InLi3N2 (Ia-3, No. 206) | r2SCAN | shear modulus 64 GPa | Young's modulus (Y) 156 GPa
AlIn2NaF6 (Fm-3m, No. 225) | r2SCAN | shear modulus 12 GPa | Young's modulus (Y) 33 GPa
ScRbO2 (Pna21, No. 33) | r2SCAN | shear modulus 19 GPa | Young's modulus (Y) 50 GPa
Cs2Sr2Ta3O10 (I4/mmm) | r2SCAN+rVV10 | shear modulus 59 GPa | Young's modulus (Y) 147 GPa